Calculated properties

Calculations on FeLiNaF4 (Imma) with PBE+U yield a formation energy of -2.86 eV per atom.